DFT results

## amorphous HfO2 with 6.7 OH/nm², reaction O-H* + Hf(MeCp)2Me(OMe) → O-Hf(MeCp)2Me* + MeOH (Hf(MeCp)2Me(OMe) = methoxo(methyl)bis(methylcyclopentadienyl)hafnium) at a full inhibitor layer of ethanol (bound by EtOH + OH* → C2H5O* + H2O; 5.9 per nm²), 1.19 nm² cell
r²SCAN+rVV10 results
remark: a surface atom is drawn up, over an unknown barrier; an unconfirmed saddle; one patch of a glass that a learned potential made
reacting H-O distance at the transition state (shorter of two): 1.18 Å
reacting H-O distance at the transition state (longer of two): 1.22 Å
reacting Hf-O distance at the transition state (shorter of two): 2.19 Å
reacting Hf-O distance at the transition state (longer of two): 2.33 Å

## clean (100) surface of TiN, reaction [CH2O3S]H* + RuO4 → [CH2O3S]ORuO2(OH)* at a full inhibitor layer of methanesulfonic acid (bound by MeSO3H → CH3SO3* + ½ H2; 5.6 per nm²), 1.78 nm² cell
r²SCAN+rVV10 results
remark: an unconfirmed saddle; its electronic state is in doubt
reacting H-O distance at the transition state: 1.06 Å
reacting C-O distance at the transition state: 2.20 Å
reacting C-H distance at the transition state: 1.62 Å

## amorphous Al2O3 with 7.2 OH/nm², reaction O-H* + MoO2(acac)2 → O-MoO2(acac)* + Hacac (MoO2(acac)2 = bis(acetylacetonato)dioxomolybdenum) at a full inhibitor layer of bis(dimethylamino)dimethylsilane (bound by SiMe2(NMe2)2 + H* → SiC4H12N* + C2H7N; 1.8 per nm²), 1.11 nm² cell
r²SCAN+rVV10 results
remark: an unconfirmed saddle; one patch of a glass that a learned potential made; the slab has a lower form
reacting H-O distance at the transition state (shorter of two): 0.97 Å
reacting H-O distance at the transition state (longer of two): 1.84 Å
reacting Mo-O distance at the transition state (shortest of 3): 2.08 Å
reacting Mo-O distance at the transition state (longest of 3): 2.70 Å

## (0001) surface of wurtzite CoO bearing 5.7 bridging OH groups per square nanometre, representing cobalt native oxide, reaction [C6H5N]H* + MoO2Cl2 → [C6H5N]MoOCl2(OH)* at a full inhibitor layer of aniline (bound by aniline + OH* → C6H6N* + H2O; 3.6 per nm²), 1.40 nm² cell
r²SCAN+rVV10 results
remark: an unconfirmed saddle; its electronic state is in doubt
reacting H-O distance at the transition state: 1.14 Å
reacting Mo-N distance at the transition state: 1.98 Å
reacting N-H distance at the transition state: 1.40 Å